First-principles data

| formula | symmetry | case | experiment | theory | remark | result |
|---|---|---|---|---|---|---|
| Ti₅CuSb₂ (101) | I4/mcm | - | - | r²SCAN | - | specific surface energy 1.62 J/m² |
| AgPo₂Br | P2₁/c | - | - | HSE | - | theoretical bandgap 1.21 eV |
| LiBe₂AlSe₄ | Pc | - | - | r²SCAN | - | clamped-ion permittivity ε∞ computed with the r2SCAN functional 5.15 |
| lanthanum metaborate | C2/c | - | - | r²SCAN | - | energy relative to competing phases 2 meV per atom |
| Ca₂LaNbO₆ | R3 | - | - | r²SCAN | - | atomic volume 13.9 Å³/atom |
| strontium chromate(VI) | I4₁/amd | (100)-oriented surface | - | HSE06, with the vacuum from r²SCAN+rVV10 | - | ionisation energy calculated with HSE06 8.33 eV; E_vac − EC (HSE06) 4.48 eV |
| Sb solute in Ag under +1.5 GPa at T = 275 °C | - | - | - | PBEsol barriers and modes in the five-frequency model | positive pressure is hydrostatic tension | log₁₀[D_solute/(cm² s⁻¹)] -15.16 |
| negatively charged NV center in diamond at a strain of (+2%, +2%, −1%) | - | - | - | r²SCAN hyperfine tensor with core polarisation | - | Fermi contact interaction for carbon-13 at C1 135 MHz |
| Ba₆PdPt₂Te | C2/m | - | - | r²SCAN+rVV10 | - | mass per unit volume 5.52 g/cc; atomisation energy per atom 4.08 eV/atom |
| LaAu (210) | Fm3̄m | - | - | GGA-PBE | - | electron work function 3.02 eV |
| alpha-Al₂O₃ defect structure no. 679670 (atoms added: 1 C, 1 N and 1 O, atoms removed: 2 Al, total charge: −1) | - | - | - | Our DFT code (PBEsol) | - | relative energy (starting structure = 0) -0.62 eV |
| CsScCl₂F₂ | P4/mmm | - | - | r²SCAN | - | clamped-ion permittivity ε∞ computed with the r2SCAN functional 2.68 |
| InP containing 1×10¹⁵ cadmium atoms per cm³ and subjected to +0.6% strain | - | - | - | VASP (r²SCAN) | the next with an even envelope | ΔE to the next level 28.2 meV |
| HgAl2S4 | I-4 | - | - | HSE | - | theoretical direct gap Eg^dir 3.24 eV |
| PbThF₈ | P1̄ | gap: HSE06, wavelength: 589, thickness: 500 | - | HSE06 (with PBE's spin-orbit coupling added) | - | theoretical Eg^dir − Eg (with SOC) 0.08 eV |
| CeNi2Si2 | I4/mmm | - | - | r²SCAN | - | mass per unit volume 6.78 g/cc; energy relative to competing phases 15 meV per atom; atomisation energy per atom 5.33 eV/atom; electronic density of states at the Fermi level N(EF) 0.74 per eV per atom |
| Hf₂PdH₂ | I4/mmm | - | - | r²SCAN | - | net magnetic moment μ 0.00 μB per atom |
| Tl₂TiF₆ | P3̄m1 | - | - | DD-r²SCANH with spin-orbit coupling | - | theoretical bandgap 6.64 eV |
| P-doped (10^19.35 cm⁻³) ZnTe alloyed with 5% CdTe and grown at 1000 °C with an anion share of 0.2 | - | - | - | VASP (PBEsol with hybrid band edges) | - | common logarithm of the number of holes per cubic centimeter 19.31; decimal logarithm of the solubility in atoms per cubic centimetre 19.38; dopant chemical potential relative to saturation -0.0139 eV |
| NbC on nitride planes Al·Al·Al·Al·Al·Al·Al·Al·Al·Al·Al·Al·Al on GaN at −2% strain, In in channel plane 4 | - | - | - | Our DFT code (LDA) | planes in order from the GaN | areal carrier density 23.1 10¹²/cm²; barrier height (mean) 2.24 eV; minimum buckling height of the nitride planes 0.58 Å; 2DEG depth 7.71 Å; subband splitting energy 1.15 eV |
| Y3CuAg2In3 | P-62m | - | - | GGA-PBEsol | - | theoretical bandgap 0.00 eV |
| SiO2: α-quartz with 1 N and 3 O added, in charge state −1, structure 4cde57 | - | - | - | Our DFT code (PBEsol) | - | relative energy (starting structure = 0) -7.78 eV |
| PbHfGeTe₄ | P2₁/m | - | - | r²SCAN | - | net magnetic moment μ 0.00 μB per atom |
| lithium metatitanate | Cmc2₁ | - | Li2TiO3 (C2/c): formation enthalpy -1670.7 kJ/mol (298.15 K) | r²SCAN | - | heat of formation -2.80 eV/atom |